Calculated properties

- Ni7Si (P-6m2): PET-OMat-S (machine-learned potential) formation energy -0.18 eV/atom